DFT results

* Ge$_8$SiC [Imm2, No. 44], -2.4% biaxial strain in the (001) plane: hybrid DFT (HSE06) density of states within about 0.2 eV of the Fermi level 0.014 states/eV per atom, energy relative to the unstrained cell 12.81 meV/atom, mean in-plane stress, positive in tension -4.383 GPa
* Lu4Te3S3 [Pm]: DFT (r2SCAN) (remark: doubtful: the cell and its end members may not have kept one structure) energy of mixing from Lu2Te3 and Lu2S3 in the P21/m structure 33.80 meV/atom